DFT results

## Al<sub>27</sub>BeC<sub>20</sub>As (Cm)
SCAN results
ΔE<sub>f</sub>: -0.21 eV/atom

## Ta<sub>2</sub>HfO<sub>7</sub> (C2/c)
r²SCAN results
shear modulus of elasticity: 81 GPa
modulus of elasticity: 207 GPa

## PdCa<sub>2</sub>O<sub>3</sub> (Immm)
derived from r²SCAN, and from the RPA on the lowest face (on RPBE's orbitals, with r²SCAN's relaxation) results
Griffith fracture toughness (RPA): 0.59 MPa √m

## YLaLi<sub>6</sub>As<sub>4</sub> (P-3m1)
HSE06 results
computed direct band gap: 1.47 eV
computed band gap with SOC: 0.62 eV

## Sn<sub>3</sub>Zr<sub>2</sub>Hf<sub>4</sub>N<sub>4</sub> (Pmm2)
r²SCAN results
K<sub>0</sub>: 156 GPa

## LiScSiO4 (Pnma)
HSE06 results
computed direct band gap: 6.66 eV
volumetric mass density: 3.20 g/cm3
energy relative to competing phases: -12 meV per atom

## NiFeTiZrSb<sub>2</sub> (R3m)
r²SCAN+rVV10 results
shear modulus of elasticity: 81 GPa
modulus of elasticity: 206 GPa

## GaLuF<sub>6</sub>(11-20) (R-3)
r²SCAN results
surface formation energy: 0.86 J m-2

## EuHg4P12Te (P-6)
r²SCAN+rVV10 results
remark: the magnetic order is undecided
highest magnetic moment on any atom: 6.84 μ_B
saturation magnetization: 0.20 T
unsigned degree of spin polarisation at E<sub>F</sub>: 73 %
energy of the lowest non-ferromagnetic order relative to the ferromagnetic state: 0.0 meV per magnetic atom

## L11 CuPt (R-3m), neutral V<sub>Pt</sub> center
r²SCAN with the RPA's correction results
RPA-corrected E<sub>f</sub>(V_Pt): 1.94 eV

## Hg<sub>4</sub>Pt<sub>3</sub>Pd (P4/mmm)
PBEsol results
net magnetization: 0.00 Bohr magnetons per atom

## Bi<sub>3</sub>Ba<sub>7</sub>KSe<sub>3</sub> (R3)
r²SCAN results
ΔE<sub>f</sub>: -1.58 eV/atom